Computed values

* AlN (aluminium nitride), Ca replacing Al next to Zn replacing Al, charge -1, spin 1/2, about Cs symmetry, nucleus: N with 2 Al at 1.85 to 1.86 Å, 1 Zn at 2.03 Å and 1 Ca at 2.19 Å, with the most spin: HSE06 ¹⁴N isotropic hyperfine coupling constant 23.7 MHz, dipolar hyperfine coupling T of ¹⁴N (A∥ = A_iso + 2T) 35.3 MHz, ¹⁴N NQCC 5.18 MHz, electric field gradient asymmetry parameter 0.01, N↑ − N↓ in the atom's Voronoi cell 0.746 electrons, site-projected net spin of s character (PAW sphere) 0.018 electrons
* h-BN (P63/mmc), O on N's site next to O on N's site, at the measured lattice, charge +1, spin 1/2, about Cs symmetry, nucleus: N with 3 B at 1.45 Å, 3.9 Å from the atom with the most spin, mean of 2 alike: r2SCAN on HSE06 geometries (remark: in a test radical the isotropic part was over 25% off the all-electron value) ¹⁴N isotropic hyperfine coupling constant 0.64 MHz, dipolar hyperfine coupling T of ¹⁴N (A∥ = A_iso + 2T) 0.17 MHz